We ran HSE on LuGaB2O6 (R-3) and found that its calculated minimum direct band gap is 7.07 eV.
When MoLaBO6 (P21/c) is calculated with HSE, the calculated minimum direct band gap is 5.36 eV.
We ran HSE on LaBN2 (P-1) and found that its calculated minimum direct band gap is 3.43 eV and its calculated band gap including spin-orbit coupling is 3.21 eV.
When TaMgLaCaO6 (Pc) is calculated with HSE, the calculated minimum direct band gap is 5.91 eV and the calculated band gap including spin-orbit coupling is 5.84 eV.
When GeTeS (P21/c) is calculated with HSE, the calculated minimum direct band gap is 1.99 eV.
When orthorhombic LiO2 is calculated with HSE, the calculated minimum direct band gap is 2.38 eV.
When VBO4 (I-4) is calculated with r²SCAN, the calculated minimum direct band gap is 3.31 eV.
We ran r²SCAN on ZnO (F-43m) and found that its calculated minimum direct band gap is 1.12 eV. In the lab, it shows a band gap of 3.27 eV (zinc blende).
When Ag8OsB8C31N32 (P1) is calculated with HSE, the calculated minimum direct band gap is 2.42 eV.
We ran r²SCAN on the iron boride FeB2 (Pnma) and found that its calculated minimum direct band gap is 0.78 eV.
We ran B3LYP on CaZn3O4 (Cm) and found that its calculated minimum direct band gap is 3.26 eV, its density is 4.61 g/cm³ and its ΔE vs. competing phases is 78 meV/atom.
When Sb2TeS5 (Cmcm) is calculated with HSE, the calculated minimum direct band gap is 0.82 eV.
We ran r2SCANh on zircon-type VBiO4 and found that its calculated minimum direct band gap is 3.60 eV, its density is 6.31 g/cm³ and its ΔE vs. competing phases is -61 meV/atom. Experimentally, it has a density of 6.25 g/cm³ (dreyerite, X-ray).
When the iron vanadium oxide FeV2O6 (C2/m) is calculated with r2SCAN+U, the calculated minimum direct band gap is 1.43 eV.
We ran HSE on Ba3OTe2 (P4/nmm) and found that its calculated minimum direct band gap is 1.47 eV and its calculated band gap including spin-orbit coupling is 1.34 eV.
When NaGaTe2 (I4/mcm) is calculated with r2SCANh, the calculated minimum direct band gap is 1.21 eV, the calculated band gap including spin-orbit coupling is 0.96 eV, the density is 4.97 g/cm³ and the ΔE vs. competing phases is 8 meV/atom.
When the strontium cadmium oxide SrCdO2 (Pnma) is calculated with HSE, the calculated minimum direct band gap is 2.10 eV and the calculated band gap including spin-orbit coupling is 2.01 eV.
When ordered Cd0.8Zn0.2Se (I-4) is calculated with HSE, the calculated minimum direct band gap is 1.60 eV, the calculated band gap including spin-orbit coupling is 1.46 eV, the density is 5.45 g/cm³ and the ΔE vs. competing phases is 4 meV/atom.
When C6H4B2N2SeCl6 (C2/c) is calculated with r2SCAN+rVV10, the calculated minimum direct band gap is 1.97 eV.
When GdGaO3 (Pnma) is calculated with HSE, the calculated minimum direct band gap is 5.73 eV and the calculated band gap including spin-orbit coupling is 5.71 eV.
When InHgAsSe (R3m) is calculated with HSE, the calculated minimum direct band gap is 0.17 eV and the calculated band gap including spin-orbit coupling is 0.05 eV.
When the strontium zirconium selenide SrZrSe3 (Pnma) is calculated with HSEsol, the calculated minimum direct band gap is 0.62 eV, the density is 5.49 g/cm³ and the ΔE vs. competing phases is 7 meV/atom.
We ran HSE on the barium hafnium oxide Ba2HfO4 (I4/mmm) and found that its calculated minimum direct band gap is 5.07 eV, its density is 7.36 g/cm³ and its ΔE vs. competing phases is -11 meV/atom.
When Ti3GeO8 (P2/m) is calculated with HSE, the calculated minimum direct band gap is 3.19 eV and the calculated band gap including spin-orbit coupling is 3.19 eV.